[r²SCAN+rVV10] Zn2SiO4 (amorphous), reaction Si-O + H2 → Si-H + H-O of one molecule with one Si-O bond, at one 1.62 Å bond picked for a low transition state, with the attacked Si bonded to 4 O, and the leaving O to 1 Si and 2 Zn at angles of 120° and 141° to the bond, at the transition state (remark: a learned potential made the glass; other bonds change too; reducing the cations instead may be far more favourable; the attacked bond doesn't fully break): QTAIM charge of the attacked Si center = 3.23 e, net Bader charge on the departing O = -1.50 e, Bader charge on the attacking H atom of the molecule = -0.41 e, Bader charge of the transferred hydrogen = 0.67 e
[r²SCAN+rVV10] hydrogenated amorphous silicon carbonitride (SiCN:H) with 21% H (modelled as Si46N32C26H28), reaction Si-H + HCl → Si-Cl + H2 of one molecule with one Si-H bond, at one 1.5 Å bond picked as typical, with the attacked Si bonded to H at 1.50, C at 1.82, C at 1.84 and C at 1.88 Å, and the leaving H to 1 Si, in the product (remark: the glass is a bond-switching model): QTAIM charge of the attacked Si center = 2.80 e, QTAIM charge of the molecule's Cl atom = -0.78 e